First-principles data

AlTi in P4/mmm, tetragonal, L1₀ structure, [101] tensile loading, all other stress components relaxed by DFT (r2SCAN) (remark: run without spin, though a magnetic state lies lower at the highest stress) → volume change (at 13.8% tensile strain) 5.5 %, volume change (at 15% tensile strain) 5.7 %, volume change (at 17.5% tensile strain) 5.3 %
Pd2Si in P-62m, Cd migration by the vacancy mechanism, on Pd's site, paired with a vacancy of Pd by optB86b-vdW on r2SCAN geometries (remark: the same calculation in r2SCAN missed its lab check) → activation energy of diffusion at a fixed vacancy concentration 1.17 eV